Computed values

rev-vdW-DF2//r2SCAN+rVV10 run on amorphous SiO₂ with a methylated surface, used as a model of SiOCH, having 2.8 Si-CH₃ and 1.4 OH per square nanometer, reaction [CH3O3S]* + Ru(EtCp)2 → EtCp* + [CH3O3S]Ru(EtCp) (Ru(EtCp)2 = bis(ethylcyclopentadienyl)ruthenium) at a full inhibitor layer of methanesulfonic acid (bound by MeSO3H + OH* → CH3SO3* + H2O; 0.7 per nm²), 1.45 nm² cell (remark: not checked against measurements; a higher saddle may lie on the way; from a constrained structure, not a true saddle; one patch of a glass that a learned potential made; the slab may have a lower form) finished: transition-state energy (relative to the separated reactants) = 3.37 eV, activation barrier (from the adsorbed state) = 3.96 eV